Calculated properties

Task: estimate the r2SCAN result for LaCuN (P4/nmm).
Answer: mean atomic volume 17 Å3/atom